Computed values

Li9Mn7O16 [P-1]
functional: r2SCAN+U
calculated smallest direct band-gap energy E_g,dir: 1.72 eV

In2Ga4O9 [C2/m]
functional: evGW0
calculated energy band gap: 4.46 eV

Fe3AlSi2 [P4/mmm], (110) surface, no spin
functional: GGA-PBEsol
workfunction: 4.98 eV

Tb4Pt3Zn [Pmm2]
functional: r²SCAN
bulk modulus K: 97 GPa

Hg5Cd2 [C2/m]
functional: r2SCAN+rVV10
atomic volume: 23.5 Å^3/atom

Bi16FeGe16Te47 [P1]
functional: r2SCAN+rVV10
bulk modulus K: 23 GPa

CdAlSbSe [R3m]
functional: r2SCAN+rVV10
ρ: 4.93 g/cm3
formation energy with respect to competing phases: -15 meV/atom
E_coh: 3.16 eV/atom

Eu4In2N [I4_1/amd]
functional: r²SCAN
E_form: -0.77 eV/atom

Bi4V2O11 [P2_1/c], Pt substituting for Bi (Pt_Bi)
functional: r2SCAN, against HSE06's band edges
donor energy level below the bottom of the conduction band: 1.84 eV
acceptor CTL w.r.t. VBM: 1.80 eV
ionization energy of the deepest defect level, measured from the nearer band edge: 1.75 eV

Au2TlBi4 [P4_2/mnm], (100) face
functional: r2SCAN+rVV10
specific surface energy: 0.41 J m-2

Tb3Au3Ga8 [Immm], (123) face
functional: r²SCAN
workfunction: 4.23 eV

Ca3Y4S8 [R-3m]
functional: r²SCAN
bulk modulus K: 67 GPa

two-layer pseudowollastonite (CaSiO3) [C2/c]
functional: r²SCAN
high-frequency dielectric constant: 2.72
wavenumber of the lowest optical phonon at the Γ point: 77 cm-1
frequency of the highest optical mode at the Γ point (LO–TO splitting included): 1171 cm-1

FeNi7 [P4/mmm]
functional: r²SCAN
⟨γ⟩_Wulff: 2.312 J m-2
degree of flatness of the equilibrium particle shape: 1.01
elongation of the crystal's equilibrium form: 1
particle sphericity from the Wulff construction: 0.93
formation energy of a 5-nanometer particle: 0.143 eV/atom

Y3CBi [Cmmm], (130) face
functional: r²SCAN
specific surface energy: 0.96 J m-2

Sr3Er2O5Br2 [I4/mmm], (001) face
functional: r²SCAN
remark: 4f levels left out
ionisation energy I at the semilocal level: 6.49 eV
electron affinity (semilocal DFT): 2.43 eV

Pd6AuZn [Fm-3m]
functional: GGA-PBEsol
⟨γ⟩_Wulff: 1.59 J m-2
degree of flatness of the equilibrium particle shape: 1
elongation of the crystal's equilibrium form: 1
particle sphericity from the Wulff construction: 0.93
formation energy of a 5-nanometer particle: -0.003 eV/atom

Nb2Ni3Ga [P6_3/mmc], (0001) face
functional: RPA, on RPBE's structures
adsorption energy of CO in the random phase approximation: -1.47 eV

Ni3Pt2Sn4 [P3m1]
functional: r²SCAN
atomic volume: 17.4 Å^3/atom

orthorhombic CdP2
functional: derived from a search for surface states (r2SCAN)
surface-to-bulk band gap ratio (semilocal DFT): 100 %

ScSiS3 [P-31m]
functional: r²SCAN
E_form: -1.39 eV/atom

Be2Sn2AsP3 [C2]
functional: evGW0 from r2SCAN
evGW0 direct band gap: 1.83 eV

Ag2CdSiTe2S2 [C2], (101) face
functional: r2SCAN+rVV10
specific surface energy: 0.44 J m-2

Gd3V2N6 [I4/mmm]
functional: r²SCAN
ρ: 7.94 g/cm3
formation energy with respect to competing phases: -69 meV/atom
E_coh: 6.09 eV/atom
DOS(E_F): 0.21 per eV per atom